Calculated properties

formula & space group & functional & computed smallest direct gap [eV] \\
\hline
YScGa$_{4}$Al$_{2}$N$_{8}$ & I$\bar{4}$m2 & rSCAN & 2.622 \\
thallium scandium sulfide (TlScS$_{2}$) & P6$_{3}$/mmc & HSE06 & 2.564 \\